First-principles data

Calculations on HfRhBi (space group F-43m) with r2SCAN yield an electron band mass of 0.23 m_0.
With r2SCAN, we obtain for NpRh3K3S8 (space group No. 166) a density of states effective mass for electrons of 1.7 m_0, an effective density of states at the conduction band edge at room temperature of 5.7e+19 cm^-3, a gap to the next-higher conduction band in the same spin channel of 0.01 eV, a hole eff. mass of 9.0 m_0, a m_h* (DOS) of 9.9 m_0 and an effective density of states in the valence band at room temperature of 7.8e+20 cm^-3.